* gas-phase oxidative-addition pathway from IrH(PF3)3 + HCl to IrH2Cl(PF3)3: ωB97X-D3(BJ) Cl-H distance (broken bond, in the product) 2.93 Å, Cl-H Mayer bond order (broken bond, in the product) 0.00, Ir-Cl distance (new bond in the product) 2.43 Å, Ir-Cl Mayer bond order (new bond in the product) 0.61, Ir-H distance (new bond in the product) 1.62 Å, Ir-H Mayer bond order (new bond in the product) 0.75